[r²SCAN] Mo at the Rh(111)/TaN(0001) coincidence interface with N-terminated WC-type TaN, substitution at the most compressed Rh site, coverage one solute per 1.00 nm², 16 and 13 surface cells matched, relative rotation 13.9°, TaN strained 1.5% and 1.5% (remark: not checked against measurements; an idealized interface, with no sites tried inside the TaN): segregation energy ΔE_seg from a bulk Rh substitutional site (negative if bound) = 0.00 eV